DFT results

At the DFT-PBEsol level, Al substituting for Ge in BaAu2GeTe4 (I222) (1 in 4) shows a substitution energy of -1.00 eV. According to SevenNet-l3i5 (machine-learned potential), substitutional Se on the Cl site (Se_Cl) (next to 1 Au) in tetragonal Cs2CuAuCl6 (I4/mmm, #139) (sublattice concentration 1/18) has a substitution energy of 1.58 eV. According to DFT-r2SCAN, substitutional Ru on the Co site (Ru_Co) in tetragonal Fe3Co4Al (P4/mmm, #123) (sublattice concentration 1/16) (remark: doubtful: it includes the strain energy of another functional's geometry) has a substitution energy of 0.48 eV. At the MACE-MPA-0 (machine-learned potential) level, C substituting for N (next to 1 Mg and 3 Sc) in MgSc6SnN8 (P-42m) (1 in 16) shows a substitution energy of 4.04 eV. At the DFT-HSE06 level, substitutional W on the Mo site (W_Mo) in tetragonal Ta7Mo (P4/mmm, #123) (sublattice concentration 1/4) shows a substitution energy of 0.12 eV. According to PBEsol+D3(BJ), substitutional C on the As site (C_As) in monoclinic Cd2Ge2P3As (C2, #5) (sublattice concentration 1/4) (remark: doubtful: it includes the strain energy of another functional's geometry) has a substitution energy of 2.69 eV. At the DFT-HSE06 level, substitutional Mn on the Zr site (Mn_Zr) (site 1 of 2) in orthorhombic Zr3NbC4 (Cmmm, #65) (sublattice concentration 1/12) (remark: doubtful: it includes the strain energy of another functional's geometry) shows a substitution energy of 4.40 eV. According to r2SCAN+SOC, substitutional Au on the Pt site (Au_Pt) in cubic Ti6PtSn (Pm-3, #200) (sublattice concentration 1/4) has a substitution energy of 0.93 eV.